DFT results

formula; symmetry; system; method; remark; result
amorphous InGaZnO4 with a low mass density of 5.53 g cm⁻³; -; Ga atom (bonded to 4 O at 1.81 to 1.87 Å), quenched sample no. 3, free of defects; HSE06 on r2SCAN geometries; "such values missed their lab check; a learned potential made the glass"; ⁷¹Ga quadrupolar coupling constant C_Q 18.0 MHz
gas-phase dissociation GaMe3(SMe2)⁺ → GaMe3⁺ + Me2S; -; -; ωB97M-V//ωB97X-D3(BJ); not checked against measurements; ΔE of dissociation at 0 K 1.34 eV
CH2C(O)CHC(CH2)O adsorbed on Ru(10-15); -; -; optB88-vdW//rev-vdW-DF2; the same calculation in rev-vdW-DF2 missed its lab check; formation energy referenced to gas-phase CH4, H2O and H2 3.12 eV
rock-salt magnesia; -; As incorporated on the Mg sublattice, q = +1, without phonon-carrier scattering; HSE06 (partly with r2SCAN force constants) + T-matrix and Boltzmann transport; "the same calculation in r2SCAN missed its lab check on dopants that give free carriers; the defect's scattering is probably a little low"; "lattice thermal conductivity at 300 K for a defect concentration of 1 × 10¹⁷ cm⁻³ 54.8 W/m-K; κ_ph (T = 300 K, n_def = 1 × 10¹⁸ cm⁻³) 54.7 W/m-K; lattice thermal conductivity at 300 K for a defect concentration of 1 × 10¹⁹ cm⁻³ 53.4 W/m-K; phononic thermal conductivity at 300 K with 1 × 10²⁰ defects per cubic centimeter 44.4 W/m-K; lattice thermal conductivity (LTC) with 1 × 10^21 defects/cm^3 at T = 300 K 22.7 W/m-K"
F⁻ + RuF(CO) dissociation channel of isolated RuF2(CO)⁻; -; -; ωB97M-V//ωB97X-D3(BJ); not checked against measurements; ΔE of dissociation at 0 K 3.64 eV
annealed fcc Al(111) surface with 8.1 randomly deposited O atoms per nm²; -; 2 structures sampled and averaged, surface repeat unit of 111 Å²; r2SCAN + Boltzmann transport; this method missed its lab check; "complement of the specularity parameter, 1 - p (0 for specular scattering) 0.913; excess resistivity × film thickness per surface, thick-film limit 8.64 μΩ cm nm"
molybdenum (Mo); Im-3m; Ti on Mo's site at the ⟨100⟩ edge dislocation, b = ⟨100⟩, line direction ⟨011⟩, slip plane (011), defect spacing of 8.9 Å along the line; r2SCAN on PBEsol geometries; this method missed its lab check in other metals; defect–dislocation interaction energy, with attraction counted as positive 0.05 eV
rs-Al0.75Sc0.25N with 8.33 cation% In; -; 0 GPa, Al32Sc12In4N48 quasirandom supercell, single configuration; r²SCAN; not checked against measurements; lattice constant a 4.234 Å
clean (110) surface of InP; -; reaction Al (adatom) + In (top layer) → Al (top layer) + In (adatom) (an adatom's exchange into the top layer), periodic surface cell, 1.47 nm²; RPBE//r2SCAN+rVV10; not checked against measurements; "activation barrier 0.78 eV; E_b,rev from an intermediate state 1.70 eV"
reaction BFBr2(g) → BFBr(g) + Br(g); -; -; ωB97M-V//ωB97X-D3(BJ); not checked against measurements; bond dissociation energy at 0 K 4.32 eV
hydroxylated anatase TiO2(001), with 4.7 terminal OH per nm², after replacing 1.6 OH per nm² by Br; -; reaction OH(surface) + HBr(g) → Br(surface) + H2O(g), 1.28 nm² cell; HSE06//r2SCAN+rVV10; "not checked against measurements; a rebuilt layer, which a real surface needn't reach"; "cumulative average reaction energy up to this coverage, starting from zero -0.02 eV; mean ΔE_rxn from 0.8 nm⁻² up to this coverage 0.04 eV"
gas-phase ion-pair formation e⁻ + Nb(vinyl)Cl4 → Nb(vinyl)Cl3⁺ (rearranged) + Cl⁻ + e⁻; -; -; B2GP-PLYP-D3(BJ)//ωB97X-D3(BJ); not checked against measurements; thermodynamic threshold (T = 0 K) 6.89 eV
gas-phase reaction ZnBr2 + H2S → ZnBr(SH) + HBr; -; -; transition-state theory on ωB97M-V//PBE0-D3(BJ); "not checked against measurements; the saddle lies below the separated products; the barrier from the reactants' complex may be much higher"; "log10(k′/s⁻¹), with k′ the pseudo-first-order rate constant at 100 Pa co-reactant and 200 °C -1.5; log10(k′/s⁻¹), with k′ the pseudo-first-order rate constant at 100 Pa co-reactant and 300 °C -0.6; log10(k′/s⁻¹), with k′ the pseudo-first-order rate constant at 100 Pa co-reactant and 400 °C 0.1"
wurtzite AlN; P63mc; interstitial O, charge -2, C3v symmetry, further mode above the host's phonon bands: the 2nd highest of 3, largest on an N with 4 Al as neighbours; r²SCAN; -; harmonic frequency 935 cm-1
antipolar orthorhombic Pbca HfO2 with cation fractions of 12.5% yttrium and 12.5% niobium; -; 0 GPa, Hf24Y4Nb4O64 quasirandom supercell, single configuration; r2SCAN+rVV10; not checked against measurements; calculated band-gap energy (counting any defect levels) 3.33 eV
hydroxylated α-Al2O3(0001) (15.3 bridging OH/nm²); -; "C atom (in C10H14IrO4; bonded to O and 2 C; C-O 1.25 Å, C-C 1.42 to 1.51 Å; one of 2 alike) of the adsorbed product of the step O-H* + Ir(acac)3 → O-Ir(acac)2* + Hacac, at a coverage of 0.73/nm²"; HSE06 ΔSCF on r2SCAN+rVV10 geometries; "not checked against measurements; the product may have lower forms"; core-level C 1s binding-energy shift (relative to C bonded to O and 2 C in gaseous Ir(acac)3) -0.99 eV
amorphous multicomponent oxide with In, Ga and Zn cations in a mole ratio of 2:1:2; -; O atom (bonded to 3 In and 1 Zn at 2.07 to 2.20 Å), quenched sample no. 3, free of defects; r²SCAN; "such values missed their lab check; a learned potential made the glass"; "oxygen-17 quadrupolar coupling C_Q -2.14 MHz; quadrupolar asymmetry parameter η_Q 0.62"
initially bare cubic TaN(100), after replacing 7.8 N per nm² by O; -; removal of one surface atom as NO(g), 0.77 nm^2 surface supercell; rev-vdW-DF2//r2SCAN+rVV10; "not checked against measurements; a rebuilt layer, which a real surface needn't reach; an upper bound; its electronic state is in doubt; the starting surface has a lower form"; removal energy at the easiest site found, with any ligands taken from the surface 8.23 eV
near-interface V_O, amorphous HfO2 on 1L WSe2; -; interface 2, depth 2.0 Å into a-HfO2, 3 hafnium neighbors; HISS; "one site in one model; the defect moves or rebonds away from this site; a lower structure may be missing; the same calculation in HSE06 missed its lab check"; (+2/0) charge transition level above the VBM of monolayer WSe2 0.80 eV
isolated system of one neutral barium atom and one neutral lead atom; -; lowest-lying state found, measured from the free-atom dissociation limit; scalar-relativistic ωB97M-V; not checked against measurements; "two-body interaction energy at 0.4 Å separation 9525.7 eV; two-body interaction energy at 0.45 Å separation 6708.9 eV; two-body interaction energy at 0.5 Å separation 4882.7 eV; two-body interaction energy at 0.6 Å separation 2713.1 eV; two-body interaction energy at 0.7 Å separation 1582.5 eV; two-body interaction energy at 0.8 Å separation 974.1 eV"
acac loss from adsorbed RhO(acac), giving RhO* + acac*, on Rh(211); -; acac: acetylacetonate; harmonic transition-state theory on optB88-vdW//rev-vdW-DF2; the same calculation in rev-vdW-DF2 missed its lab check on barriers; "log10 k_f(200 °C) in s⁻¹ 8.6; log10 k_f(300 °C) in s⁻¹ 9.2; log10 k_f(400 °C) in s⁻¹ 9.6; log10(k_rev/s⁻¹) at 300 °C, per site at unit coverages 8.2"
amorphous In-Zn mixed oxide with a molar In-to-Zn ratio of 1:2; -; "O atom (bonded to 4 Zn; 2.88 Å from the defect) at an O vacancy holding one H (charge -1; as H on metal; the missing O was bonded to 1 In and 3 Zn; nearest metals In at 1.9 Å, Zn at 1.9 Å, Zn at 2.3 Å, Zn at 2.4 Å and Zn at 3.6 Å)"; r²SCAN; "such values missed their lab check; a learned potential made the glass; it may ionize in a larger cell; metals trap two of the electrons, and in HSE06 such forms are almost never as stable as charge +1"; "oxygen-17 quadrupolar coupling C_Q 1.91 MHz; quadrupolar asymmetry parameter η_Q 0.77"
Pca2₁ Hf0.5Zr0.5O2 with 6.25% Ti on the cation sites; -; single-domain (111) epitaxial film at -1% in-plane biaxial strain, single Hf15Zr15Ti2O64 SQS, 1 ∥ long axis, 3 ∥ polarization defined relative to the fluorite phase; GGA-PBEsol; not checked against measurements; "e33 -1.68 C/m²; e31 -1.70 C/m²; e32 -1.80 C/m²; e15 -0.31 C/m²; e24 0.79 C/m²"
metathesis reaction SiHCl3 + Al(C2H5)3 → SiCl3CH2CH3 + AlH(C2H5)2 in the gas phase; -; -; transition-state theory with Eckart tunneling on PW6B95-D3(BJ)//ωB97X-D3(BJ); not checked against measurements; "base-10 logarithm of the limiting high-pressure rate constant k_∞ in cm³ molecule⁻¹ s⁻¹ at 100 °C -25.1; base-10 logarithm of the limiting high-pressure rate constant k_∞ in cm³ molecule⁻¹ s⁻¹ at 200 °C -23.2; base-10 logarithm of the limiting high-pressure rate constant k_∞ in cm³ molecule⁻¹ s⁻¹ at 300 °C -21.9; base-10 logarithm of the limiting high-pressure rate constant k_∞ in cm³ molecule⁻¹ s⁻¹ at 400 °C -21.0"